Computed values

| Compound | Theory | VBO (film − the substrate) [eV] | CBO (film − the substrate) [eV] |
|---|---|---|---|
| rhombohedral LiRhO2(0001)/scheelite-type CaZnF4(101) heterointerface | r2SCAN+rVV10 with HSE06 band edges | 4.62 | 0.177 |
| R-3m RbYS2(10-14) on F-43m LiZnP(110) | r2SCAN+rVV10 with HSE06 band edges | -1.44 | -0.0702 |
| Pm-3m SrTiO3(110) on I-42d CuBSe2(101), fit 2 | r2SCAN+rVV10 with HSE06 band edges | -2.71 | -1.72 |
| rhombohedral CrI3(0001)/hexagonal BeO(10-10) heterointerface | r2SCAN+rVV10 with HSE06 band edges | 2.47 | -5.65 |